Simulation summary

Sr2CaIr (Pnma) by r2SCAN+SOC => cell volume per atom 34 Å³ per atom